Compound & Symmetry & Case & Method & Result \\
\hline
Hg1 Se2 Sn1 & #59 & - & rVV10 & lowest optical phonon at the zone centre (negative if imaginary) -57.43 cm⁻¹; reflectance at 589 nm 56.06 %; refractive index at 589 nm 4.209; refractive index at 193 nm 1.263; extinction coefficient at 193 nm 1.572 \\
Pt3Pb & Pm-3m & on the lattice of Pt3Al & PBEsol & lowest optical phonon at the zone centre (negative if imaginary) 128.8 cm⁻¹ \\
Ta3NbRh4In2 & Amm2 & +1.6% biaxial strain in the (010) plane, other dimensions held & PET-OMAD-S (machine-learned potential) & lowest optical phonon at the zone centre (negative if imaginary) 77.87 cm⁻¹ \\
Ru2 Si1 & #189 & - & PBEsol & lowest optical phonon at the zone centre (negative if imaginary) 89.15 cm⁻¹ \\